DFT results

TiNiSi4 (R-3m), (11-20) surface, 3.6 Å film by GGA-PBE -> electronic DOS in a window of about ±0.2 eV centered on the Fermi energy 0.491 states/eV per atom
MnNi4 (No. 139), (110)-oriented surface, 3.4 Å film by vdW-DF (remark: doubtful) -> electronic DOS in a window of about ±0.2 eV centered on the Fermi energy 2.051 states/eV per atom
WReS4 (No. 8), two-dimensional (2D) nanosheet, 2 layers by PBE+D3(BJ) -> electronic DOS in a window of about ±0.2 eV centered on the Fermi energy 0.468 states/eV per atom
FeB-type YNi, (010)-oriented surface, 8.1 Å film by r²SCAN -> electronic DOS in a window of about ±0.2 eV centered on the Fermi energy 0.691 states/eV per atom
rock-salt TiC (Fm-3m), (001) surface, 10.7 Å film by LDA -> electronic DOS in a window of about ±0.2 eV centered on the Fermi energy 0.167 states/eV per atom
gold (No. 139), (001)-oriented surface, 10.1 Å film by GGA-PBEsol (remark: doubtful) -> electronic DOS in a window of about ±0.2 eV centered on the Fermi energy 0.266 states/eV per atom
δ-tungsten mononitride (No. 187), (11-20)-oriented surface, 8.5 Å film by GGA-PBE -> electronic DOS in a window of about ±0.2 eV centered on the Fermi energy 0.501 states/eV per atom
TiNb2N3 (Cmcm), (010) surface, 7.6 Å film by GGA-PBEsol -> electronic DOS in a window of about ±0.2 eV centered on the Fermi energy 0.467 states/eV per atom